DFT results

At the r²SCAN+rVV10 level, orthorhombic ordered Zr0.75Ti0.25Bi (Pmmn) shows a partial DOS of Zr 4d states at EF per eV and Zr atom of 0.79, a partial DOS of Ti 3d states at EF per eV and Ti atom of 0.87, a partial DOS of Bi 6s states at EF per eV and Bi atom of 0.020 and a partial DOS of Bi 6p states at EF per eV and Bi atom of 0.19.
According to r²SCAN+rVV10 shifted to the HSE06 gap, tetragonal AcSeI (P4/nmm) has an energy at which direct absorption first reaches 1 per micrometre of 3.69 eV, a calculated energy difference ΔE (absorption onset minus band gap) of 0.30 eV, an energy at which direct absorption first reaches 10 per micrometre of 3.92 eV, a linear absorption coefficient (direct transitions, 589 nm) of 0.00 per μm and an ideal solar conversion efficiency of a 0.5 micron thick PV cell without phonon-assisted absorption of 0.6 %.
At the r²SCAN+U level, monoclinic Tl2Ni3F8 (C2/m) shows a first-neighbor distance r(Ni–F) of 1.99 Å and a first-neighbor distance r(Tl–F) of 2.55 Å.
At the r2SCAN level, TaMoCo4 (P-3m1) shows a DOS at the Fermi level of 0.97 per eV per atom.